Computed values

| formula | symmetry | system | functional | remark | result | lab value |
|---|---|---|---|---|---|---|
| ScRhPd2 | P4/mmm, no. 123 | - | DFT (LDA) | - | volume 15 Å³ per atom | - |
| RhNiCu6 | P4/mmm, no. 123 | - | DFT-HSE06 | doubtful: it includes the strain energy of another functional's geometry | formation energy 0.1 eV per atom | - |
| Ti2N2Se | P-3m1, no. 164 | - | DFT-HSE06 | doubtful: it includes the strain energy of another functional's geometry | formation energy -1.5 eV per atom | - |
| Cd4ZnS5 | I-4m2, no. 119 | - | r2SCAN+SOC | - | volume 24 Å³ per atom | - |
| Cu2Al2SeS3 | C2, no. 5 | - | DFT-r2SCAN | - | hole mass (harmonic mean over directions) 0.716 m_e | - |
| TiMo | Cmme | - | DFT-r2SCAN | - | volume 16 Å³ per atom | - |
| B3N2As | P3m1 | - | DFT-PBEsol | - | volume 8 Å³ per atom | - |
| MgSe | P42/mnm, no. 136 | - | GAM | - | calculated smallest direct gap 2.482 eV | MgSe (zinc blende, F-43m): band gap = 4.05 eV (300 K) |
| Mg3ZnO4 | R-3m, no. 166 | -0.5% uniaxial strain along [0001] | PBEsol on HSE06 bands + spin-orbit coupling | - | electron mobility at 300 K (mean over directions) 191.8 cm²/(V s); electron mobility at 300 K (along the stress) 196.3 cm²/(V s); electron mobility at 300 K (across the stress, on average) 189.6 cm²/(V s) | - |
| TiCu4Al3 | I4/mmm, no. 139 | - | MACE-MPA-0 (machine-learned potential) | - | elastic constant C44 78.37 GPa; Poisson's ratio (Hill average) 0.322; longitudinal speed of sound in a polycrystal 5.834 km/s; transverse speed of sound in a polycrystal 2.989 km/s; elastic Debye temperature 417.6 K | - |
| MnPb4 | Im-3m, no. 229 | - | DFT-HSE06 | - | lowest optical phonon at the zone centre (negative if imaginary) -30.03 cm⁻¹ | - |
| CaRh2TlSn | I4mm, no. 107 | at 5 GPa | SevenNet-0 (machine-learned potential) | doubtful: it relaxed to a cell whose proportions differ from the given one's by over 8% | volume 21 Å³ per atom | - |
| BeGeSb2 | I-42d, no. 122 | - | AM05 | - | volume 25 Å³ per atom | - |
| SrMg2H6 | P-31m | -2.25% biaxial strain in the (11-20) plane, other dimensions held | DFT (LDA) | without LO-TO splitting | highest zone-center phonon 1396 cm⁻¹ | - |
| TiCoSi | P-62m, no. 189 | - | HISS | without LO-TO splitting | highest zone-center phonon 481 cm⁻¹ | - |
| Ga3BP4 | P-4m2, no. 115 | +1.5% biaxial strain in the (001) plane | DFT-HSE06 | without LO-TO splitting | highest zone-center phonon 650 cm⁻¹ | - |
| InGa3AsSb3 | R3m, no. 160 | -1.5% biaxial strain in the (0001) plane | DFT-r2SCAN | without LO-TO splitting | highest zone-center phonon 251 cm⁻¹ | - |
| Li3Te | Pm-3m, no. 221 | on the lattice of Ag3Te | DFT (LDA) | doubtful | mean Fermi velocity 7.250 10⁵ m/s | - |
| HfPd2Al | I4/mmm | - | M06-SX | - | calculated band gap 0.0 eV | HfPd2Al (L2_1, Fm-3m): band gap = 0 eV (a metal, no gap) |
| InGa3AlN5 | Imm2, no. 44 | - | PET-OMat-S (machine-learned potential) | - | bulk modulus 159 GPa | - |
| PbGaAlS4 | P4/nbm, no. 125 | - | DFT-r2SCAN | - | volume 24 Å³ per atom | - |
| AgPd5Al4 | P4/mmm, no. 123 | - | DFT (LDA) | - | density of states within about 0.2 eV of the Fermi level 0.319 states/eV per atom | - |
| BaCo2F6 | P-31m, no. 162 | +2.4% uniaxial strain along [11-20], other dimensions held | DFT-PBEsol | - | lowest optical phonon at the zone centre (negative if imaginary) 79.54 cm⁻¹ | - |
| PdAs2 | C2/c, no. 15 | - | DFT-PBEsol | doubtful: the gap is so narrow that the bands may be inverted | hole mass (harmonic mean over directions) 0.312 m_e | - |
| FeCr2S4 | C2/m, no. 12 | -2.4% biaxial strain in the (001) plane | DFT-PBEsol | - | density of states within about 0.2 eV of the Fermi level 0.625 states/eV per atom; energy relative to the unstrained cell 15.26 meV/atom; mean in-plane stress, positive in tension -8.270 GPa | - |
| CsRbV2N4 | F-43m, no. 216 | -1% uniaxial strain along [110] | PET-OMAD-S (machine-learned potential) | - | volume 18 Å³ per atom | - |
| Be2SnSiAs4 | I-4, no. 82 | +1.6% biaxial strain in the (110) plane | PET-OMat-S (machine-learned potential) | - | energy relative to the unstrained cell 5.065 meV/atom; mean in-plane stress, positive in tension 2.333 GPa | - |
| In3GaSe2S2 | R3m, no. 160 | at 3 GPa | rVV10 | - | lowest optical phonon at the zone centre (negative if imaginary) 30.50 cm⁻¹ | - |
| MoSi2C3 | P63mc, no. 186 | - | MACE-MPA-0 (machine-learned potential) | without LO-TO splitting | highest zone-center phonon 718 cm⁻¹ | - |
| TaPt5 | Cmmm, no. 65 | at 8 GPa | DFT-r2SCAN | - | volume 15 Å³ per atom | - |
| Ti2BiAs3 | Fmm2, no. 42 | - | DFT-PBEsol | - | density of states within about 0.4 eV of the Fermi level 0.334 states/eV per atom; highest zone-centre vibration of the computed cell 325.5 cm⁻¹ | - |
| PbCdSnS3 | P3m1, no. 156 | - | DFT-PBEsol | - | calculated band gap 0.3 eV | - |